First-principles data

Crystal  Space group  Functional  E_form [eV atom⁻¹]  experiment
Co6CrW4Si  R-3m, rhombohedral  r2SCAN meta-GGA  0.0  -
Cd4CuO5  I4/m, tetragonal  r²SCANh  -1.1  -
BaZnO  P4/nmm  r2SCAN meta-GGA  -1.7  -
ScZn3AgSe5  R3m, rhombohedral  r²SCAN+rVV10  -1.0  -
Bi3SbPo2Te4  R-3m  r²SCAN+rVV10  -0.2  -
RuAgLaO4  P1, triclinic  r²SCAN+U  -1.9  -
NiCo3Y4  Cc, monoclinic  r2SCAN meta-GGA  -0.1  -
Ag2PdMo  C2/m, monoclinic  r2SCAN meta-GGA  0.0  -
Fe2O3  C2/m, monoclinic  r²SCAN+U  -1.7  Fe2O3 (α, R-3c): formation enthalpy -824.2 kJ/mol (298 K)
AuNiTe  I4/mmm, tetragonal  r²SCAN+rVV10  0.1  -
CdMn2S3  Cc  r2SCAN meta-GGA  -1.0  -
CuFeScO4  P2/m  r²SCAN+U  -2.2  -
PbMg2O4  Imma  HSEsol  -2.0  -
CuSr4O5  Immm, orthorhombic  r2SCAN meta-GGA  -2.6  -
CuLa4P4O  C2/m, monoclinic  r²SCAN+rVV10  -1.8  -
CrMnCuO4  Imma, orthorhombic  r²SCAN+rVV10  -1.9  -
SrC2  R-3m  r2SCAN meta-GGA  0.4  SrC2 (I4/mmm): formation enthalpy -18 kcal/mol (298 K)
FeRhO6S  Fddd, orthorhombic  r²SCAN+U+rVV10  -1.3  -
Fe11O16  R-3m  r²SCAN+U  -1.6  -
stannite-type SnMgCu2S4  -  r²SCAN+rVV10  -0.7  -
BeMn3  Pm-3n, cubic  revTPSS  -0.1  -
VGa3O6  Cm, monoclinic  r²SCAN+U  -2.3  -
Zn2Y2Se5  P4_2/nmc, tetragonal  r²SCAN+rVV10  -1.6  -
TaInF8  P-1, triclinic  r²SCAN+rVV10  -3.2  -
NaNiF3  Cmcm  r2SCAN meta-GGA  -2.6  -
ScTe2  P-3m1, trigonal  r²SCAN+rVV10  -1.0  -
WRuO6  C2/m, monoclinic  r²SCAN+rVV10  -1.4  -
TiNi3O5  P3, trigonal  r²SCAN+U  -1.9  -
LuMnCoSi2  P4/nmm  r2SCAN meta-GGA  -0.7  -
AgBa2C  P-1, triclinic  r2SCAN meta-GGA  -0.1  -
BiCaNaO4  Imma, orthorhombic  HSE06 hybrid DFT  -1.7  -
Pr2Cd6O10  P-1, triclinic  r2SCAN meta-GGA  -1.7  -